DFT results

(NH4)2HPO4 (space group P21/c) by r2SCAN+rVV10 → elastic constant C11 42.1 GPa, elastic constant C12 21.5 GPa, elastic constant C13 12.3 GPa, elastic constant C22 62.9 GPa, elastic constant C23 11.5 GPa, elastic constant C33 24.2 GPa
monoclinic CaAg2GeF8 (space group P2/m) by r2SCAN meta-GGA → elastic constant C44 9.2 GPa, elastic constant C55 14.8 GPa, elastic constant C66 14.6 GPa, elastic constant C15 -7.0 GPa, elastic constant C25 -0.5 GPa, elastic constant C35 -3.1 GPa
monoclinic strontium tellurite (SrTeO3) (space group P21/c) by r2SCAN meta-GGA → elastic constant C44 29.2 GPa, elastic constant C55 15.1 GPa, elastic constant C66 26.2 GPa, elastic constant C15 -8.2 GPa, elastic constant C25 -4.7 GPa, elastic constant C35 4.1 GPa
orthorhombic YRh2P (space group Cmcm) by r2SCAN meta-GGA → elastic constant C11 228 GPa, elastic constant C12 108 GPa, elastic constant C13 127 GPa, elastic constant C22 284 GPa, elastic constant C23 138 GPa, elastic constant C33 245 GPa